{"formula": "C2Mo2N4Nb3W", "sg": "Cm", "xc": "r2SCAN+rVV10", "N(E) within ~0.4 eV of E_F [states/eV per atom]": 0.289}
{"formula": "C14 TiCr2", "sg": "P63/mmc", "case": "-0.75% biaxial strain in the (10-10) plane", "xc": "HSE06", "N(E) within ~0.4 eV of E_F [states/eV per atom]": 0.432, "E_strain [meV atom⁻¹]": 1.697, "mean biaxial stress (tension positive) [GPa]": -2.769}
{"formula": "Al7Cu2Pt5", "sg": "Cmmm", "case": "on the lattice of Ni5Cu2Al7", "xc": "PBEsol", "N(E) within ~0.4 eV of E_F [states/eV per atom]": 0.240}
{"formula": "r-Al2Ti", "case": "at 10 GPa", "xc": "r²SCAN", "N(E) within ~0.4 eV of E_F [states/eV per atom]": 0.385}
{"formula": "Ga2MnNiSr", "sg": "C2", "xc": "PBEsol", "N(E) within ~0.4 eV of E_F [states/eV per atom]": 0.729, "DOS spin polarization near E_F [%]": -23.72, "maximum local spin moment [Bohr magnetons]": 2.823}
{"formula": "K2N6TaZr", "sg": "I4/mmm", "xc": "PBEsol", "N(E) within ~0.4 eV of E_F [states/eV per atom]": 1.015}
{"formula": "Nb2Re2S5Te3", "sg": "P3m1", "xc": "r2SCAN+rVV10", "N(E) within ~0.4 eV of E_F [states/eV per atom]": 0.740}
{"formula": "SrCu2AsF8", "sg": "P-1", "xc": "PBEsol", "remark": "doubtful: the average over energy may be far from the value at the Fermi level itself, and can even change the other way", "N(E) within ~0.4 eV of E_F [states/eV per atom]": 0.222}